We ran DFT-PBEsol on the hafnium manganese antimonide HfMn$_{2}$Sb$_{2}$ [I4/mmm] (remark: without LO-TO splitting) and found that its highest phonon wavenumber at q = 0 (without LO–TO splitting) is 262 cm⁻¹.
When the zirconium nickel germanide ZrNi$_{2}$Ge [P6$_{3}$/mmc] is calculated with DFT-r2SCAN, the formation energy per atom is -0.65 eV per atom.